DFT results

adsorbed CH on Ni(111) by optB88-vdW//rev-vdW-DF2 (remark: the same calculation in rev-vdW-DF2 missed its lab check) -> ΔE_form (ref. CH4(g) and H2(g)) 1.03 eV
Cl on O's site in amorphous In-Ga oxide (In:Ga = 3:1), at an O site originally bonded to Ga at 1.93 Å, In at 2.14 Å, In at 2.16 Å, In at 2.27 Å, Fermi level at the conduction band minimum, against ½Cl2 and ½O2 by HSE06 (relaxed in HSE06) (remark: a learned potential made the glass; not checked against measurements; one site in one model) -> ΔE_f (charge +1) 2.28 eV